compound & space group & method & result \\
\hline
Ag1 F3 Mg1 & R$\bar{3}$c & r2SCAN & mean Bader charge on silver atoms 0.79 e; mean Bader charge on magnesium atoms 1.79 e; mean Bader charge on fluorine atoms -0.86 e \\
Ba3 O9 Sr1 Ta2 & P$\bar{3}$m1 & r2SCAN & stiffness coefficient c$_{11}$ 217 GPa; stiffness coefficient c$_{12}$ 77.0 GPa; stiffness coefficient c$_{13}$ 76.5 GPa; stiffness coefficient c$_{33}$ 123 GPa; stiffness coefficient c$_{44}$ 68.2 GPa; stiffness coefficient c$_{14}$ -12.8 GPa \\
Fe1 O6 Sr2 Ti1 & Fm$\bar{3}$m & r2SCAN+U & Sr 4d PDOS at E$_{F}$ (states/eV/Sr atom) 0.002; Fe 3d PDOS at E$_{F}$ (states/eV/Fe atom) 0.26; Ti 3d PDOS at E$_{F}$ (states/eV/Ti atom) 0.061; O 2p PDOS at E$_{F}$ (states/eV/O atom) 0.15 \\
N2 O2 S3 & C2/c & r2SCAN+rVV10 shifted to the HSE06 gap & n(589 nm) at 24° from c 1.74; real part of the refractive index for E ∥ b at 589 nm 1.99; refractive index at 589 nm for light polarized at 17° to a 3.96 \\
H6 Mg1 Ni1 Rb2 & P$\bar{3}$m1 & r2SCAN & m$_{e}$* in the ab plane 2.3 m_e; electron effective mass along c 2.7 m_e \\
Mo2 Rh1 Ta3 & Cmmm & r2SCAN & G-modulus 107 GPa; modulus of elasticity 281 GPa; ν 0.31; D$_{calc}$ 14.2 g/cm³; modulus of hydrostatic compression 247 GPa; universal elastic anisotropy (A$_{U}$) 0.30 \\
Au1 In1 Mn1 Te3 & Pnma & r2SCAN+rVV10 & formation energy from the elements -0.3 eV per atom \\
P4 Pd1 Sr3 & Immm & r2SCAN & lightness (L*) 62; a* value 1; CIE b* 3; CIELAB chroma 3 \\
Rb2ZnSnSe4 & I-42m & r2SCAN+rVV10 & valence-band separation E$_{v1}$ − E$_{v2}$ 0.00 eV \\
Mg5Zn6 & Cmmm & r2SCAN & reflectance at 450 nm 83 %; reflectance at 550 nm 81 %; reflectance at 633 nm 77 %; reflectance at 650 nm 77 % \\
Ba9 In3 O2 & P$\bar{3}$m1 & r2SCAN & slope of ln(magnetic moment) vs. ln(volume) 1.68; modulus of hydrostatic compression 24.5 GPa \\
Ca2 Mg1 N1 P1 & P4/mmm & r2SCAN & stiffness coefficient c$_{11}$ 170 GPa; stiffness coefficient c$_{12}$ 18.0 GPa; stiffness coefficient c$_{13}$ 34.7 GPa; stiffness coefficient c$_{33}$ 180 GPa; stiffness coefficient c$_{44}$ 66.9 GPa; stiffness coefficient c$_{66}$ 48.4 GPa \\